When TaVSi in Pnma is calculated with HISS, the DOS near EF (about ±0.4 eV) is 0.252 states/eV per atom.
We ran DFT (PBEsol) on a (110)-oriented surface of tetragonal sodium borohydride in P4₂/nmc (9.0 Å thick layer) and found that its CBM depth below vacuum is 0.9 eV.
We ran hybrid DFT (HSE06) on a (100)-oriented surface of MoSi2-type Au₂Al (10.0 Å thick layer) (remark: doubtful: it includes the strain energy of another functional's geometry) and found that its E_surf is 1.3 J m-2.
We ran LAK on Mn₂RhAuSb₂ in P-4m2 and found that its electron spin polarization in an energy window around EF is 30.81 % and its largest atomic spin magnetic moment is 4.216 Bohr magnetons.
We ran hybrid DFT (HSE06) on a (100)-oriented surface of Ag₂HgGeSe₄ in I-42m (14.7 Å thick layer) and found that its CBM depth below vacuum is 5.3 eV.
We ran DFT (r2SCAN) on Co substituting for Pd in a sheet of FePd2O6 (1 in 8) (remark: doubtful: the cells may be in different spin or electronic states, so their differences needn't come from the stated change) and found that its substitutional energy is -3.1 eV.
We ran vdW-DF-cx on Hf₃Mn₂Ir in P4/mmm and found that its DOS near EF (about ±0.4 eV) is 0.826 states/eV per atom, its electron spin polarization in an energy window around EF is -27.03 % and its largest atomic spin magnetic moment is 0.391 Bohr magnetons.
When a (100)-oriented surface of Ir₄Ni in I4/m (8.9 Å thick layer) is calculated with vdW-DF3-opt2, the electron work function is 5.3 eV.
We ran DFT (r2SCAN) on a (11-20)-oriented surface of BaMg₂Au in R3m (7.2 Å thick layer) and found that its electron work function is 2.5 eV.
We ran DFT (PBEsol) on a (11-20)-oriented surface of BaNbRhO₆ in P312 (5.3 Å thick layer) and found that its computed electronic band gap is 0.4 eV.
We ran DFT (PBEsol) on UBi2O6 in P-3m1 and found that its atomic volume is 14 A^3/atom.
We ran TASK on a (100)-oriented surface of Hf₂Ni₂Zn₃ in C2/m (8.2 Å thick layer) and found that its DOS near EF (about ±0.2 eV) is 0.617 states/eV per atom.
When a sheet of MgPt3O8 in R-3m (1 layer) is calculated with HSE06+D3(BJ), the computed electronic band gap is 0.0 eV.
When a (110)-oriented surface of Zr₅RhZn₄ in P4/mmm (9.4 Å thick layer) is calculated with DFT (LDA), the computed electronic band gap is 0.0 eV.
We ran hybrid DFT (HSE06) on a neutral Pb-on-Te antisite defect (Pb_Te) in Pb₃SnSe₃Te in P4mm (vs. pure elements, 32 atoms/cell) (remark: doubtful: it includes the strain energy of another functional's geometry) and found that its formation enthalpy is 1.6 eV.
We ran PBE0-1/3 on Al2NP in P3m1 and found that its computed largest spacing between adjacent energy levels near the Fermi level is 1.853 eV and its computed E_LUMO − E_HOMO is 1.853 eV.